Calculated properties

tetradymite (Bi₂Te₂S) (R3̄m) by optB86b-vdW => theoretical density 7.39 g cm⁻³, decomposition energy (negative if stable) -14 meV per atom [experimental value: density = 7.3 g/cm³ (tetradymite, natural mineral)]
BiMg₂O₄ (P222₁) by r²SCAN => theoretical density 6.00 g cm⁻³, decomposition energy (negative if stable) 95 meV per atom, atomisation energy per atom 4.52 eV per atom
TlAg₂AlTe₄ (I4̄) by r2SCAN+rVV10 => theoretical density 6.14 g cm⁻³, decomposition energy (negative if stable) 50 meV per atom, atomisation energy per atom 3.06 eV per atom
NbSi (Pnma) by r2SCAN+rVV10 => theoretical density 6.57 g cm⁻³, decomposition energy (negative if stable) 62 meV per atom, atomisation energy per atom 6.40 eV per atom, total density of states (TDOS) at EF 0.53 per eV per atom
baddeleyite-type NbON (P21/c) by r²SCAN => theoretical density 6.35 g cm⁻³, decomposition energy (negative if stable) -68 meV per atom, atomisation energy per atom 6.68 eV per atom
MgSnF6 (R-3) by r²SCAN => theoretical density 3.98 g cm⁻³, decomposition energy (negative if stable) -94 meV per atom, atomisation energy per atom 4.45 eV per atom
MgZn₄Te₅ (I4̄) by r2SCAN+rVV10 => theoretical density 5.27 g cm⁻³, decomposition energy (negative if stable) 10 meV per atom, atomisation energy per atom 2.73 eV per atom
Mo₁₅S₁₉ (P6₃/m) by r²SCAN => theoretical density 4.81 g cm⁻³, decomposition energy (negative if stable) 73 meV per atom, atomisation energy per atom 4.88 eV per atom, total density of states (TDOS) at EF 0.52 per eV per atom
CdSbI (Cmcm) by rev-vdW-DF2 => theoretical density 5.14 g cm⁻³, decomposition energy (negative if stable) 43 meV per atom, total density of states (TDOS) at EF 0.00 per eV per atom
Er₄PSe₃ (Cmmm) by r²SCAN => theoretical density 8.56 g cm⁻³, decomposition energy (negative if stable) -1 meV per atom, total density of states (TDOS) at EF 0.35 per eV per atom
Sr₈Hg₇BeS₁₆ (P1̄) by r²SCAN => theoretical density 4.45 g cm⁻³, decomposition energy (negative if stable) 93 meV per atom, atomisation energy per atom 3.48 eV per atom
chalcopyrite zinc tin arsenide by r2SCAN+rVV10 => theoretical density 5.55 g cm⁻³, decomposition energy (negative if stable) -96 meV per atom, atomisation energy per atom 3.05 eV per atom [experimental value: density = 5.53 g/cm³ (298 K, pycnometry)]